Computed values

## CoNiSi2 (Pmc21), +1.5% biaxial strain in the (010) plane
DFT (PBE) results
density of states within about 0.2 eV of the Fermi energy: 0.356 states/eV per atom
strain-induced change in total energy: 5.023 meV atom⁻¹
mean in-plane stress (negative in compression): 4.444 GPa

## Ge2PbSi (R3m, #160), +1.6% uniaxial strain along [0001]
LAK results
density of states within about 0.2 eV of the Fermi energy: 0.125 states/eV per atom

## GaKSSe, free-standing 2D crystal
WC results
density of states within about 0.2 eV of the Fermi energy: 1.392 states/eV per atom

## C2Si3 (Cm), -3.6% uniaxial strain along [100]
optB88-vdW results
density of states within about 0.2 eV of the Fermi energy: 0.110 states/eV per atom